[DFT-PBEsol] Co5Ni4Ag3 in Cm: net spin moment = 0.89 μB/atom
[HSEsol] (1 1 1) Rb2ReCl6 surface in Fm-3m, 17.2 Å thick film (remark: not the ground state): net spin moment = 0.33 μB/atom
[optB86b-vdW] MnGa3 in Fmmm: net spin moment = 0.67 μB/atom
[CAM-B3LYP] Li2MgCoF6 in R3: net spin moment = 0.30 μB/atom
[DFT-PBEsol] (0 1 0) Fe11Si surface in Cmmm, 5.9 Å thick film: net spin moment = 2.12 μB/atom
[PBEsol+SOC] Cs2RuCl4Br2 in I4/mmm: net spin moment = 0.22 μB/atom
[hybrid DFT (HSE06)] Co4Pt3Pd2Ni in P4/mmm, (110) surface, 5.6 Å film (remark: doubtful: the cells may be in different spin or electronic states, so their differences needn't come from the stated change): net spin moment = 1.22 μB/atom
[rMS-RPBEl] Li2IrCl6 in R-3, 2D sheet, 2L: net spin moment = 0.11 μB/atom